We ran PBEsol on MgZnGe2O6 (No. 146) and found that its mean electron mass is 0.28 m_e.
When K2MgH2F2 (No. 139) is calculated with PBE, the mean electron mass is 0.70 m_e.
When TaVNb2O10 (Pm) is calculated with PBEsol (remark: doubtful), the mean electron mass is 1.73 m_e.
We ran LDA on a sheet of Sb2Ge3O9 (P63/m) (1 layer) and found that its mean electron mass is 5.63 m_e.
When CsRbK2Se6 (No. 8) is calculated with PBEsol, the mean electron mass is 0.51 m_e.
When Y3Ga2InN6 (No. 8) is calculated with PBEsol (remark: doubtful), the mean electron mass is 0.20 m_e.
When a 2D form of ordered Mo0.5W0.5S2 (No. 8) (layer number N = 1) is calculated with PBE+D3(BJ) (remark: doubtful), the mean electron mass is 0.44 m_e.
We ran rev-vdW-DF2 on a 2D form of HfSSe (No. 12) (3L) and found that its mean electron mass is 0.34 m_e.
When SnPtS2Se2 (C2/m) is calculated with r²SCAN+rVV10 (remark: doubtful), the mean electron mass is 0.42 m_e.
We ran WC on a 2D form of CdMnBrCl3 and found that its mean electron mass is 1.23 m_e.
When La3LuO6 (No. 8) is calculated with PBE, the mean electron mass is 1.30 m_e.
We ran PBEsol on ScIn3O6 (No. 8) and found that its mean electron mass is 0.25 m_e.
We ran r²SCAN+D3(BJ) on ordered BeBr1.5Cl0.5 (No. 8) and found that its mean electron mass is 0.56 m_e.
We ran LDA on Th2SiGeO8 (I-4m2) and found that its mean electron mass is 0.68 m_e.
When CsRbMg2Cl6 (No. 187) is calculated with PBE, the mean electron mass is 0.39 m_e.
We ran PBE on Sn2ZrTiO6 (No. 99) and found that its mean electron mass is 0.35 m_e.
When a 2D form of AgGaBr4 (No. 12) (layer number N = 1) is calculated with PBE+D3 (remark: doubtful), the mean electron mass is 0.67 m_e.
We ran PBE+D3(BJ) on GaAl4As2P3 (No. 1) (remark: doubtful) and found that its mean electron mass is 0.33 m_e.
We ran PBE+D3(BJ) on MoSTe (No. 160) and found that its mean electron mass is 0.56 m_e.
When ZrGeTe4 (No. 36) is calculated with vdW-DF2 (remark: doubtful: the gap is so narrow that the bands may be inverted), the mean electron mass is 0.29 m_e.
When GeSb2Se4 (R3m) is calculated with rev-vdW-DF2 (remark: doubtful: the gap is so narrow that the bands may be inverted), the mean electron mass is 0.15 m_e.
When InGaAl2O6 (No. 8) is calculated with PBE, the mean electron mass is 0.29 m_e.
When HfSnS4 (Imma) is calculated with optB88-vdW, the mean electron mass is 0.19 m_e.
We ran PBE+D3(BJ) on a 2D form of WSSe (No. 160) (3L) (remark: doubtful) and found that its mean electron mass is 0.68 m_e.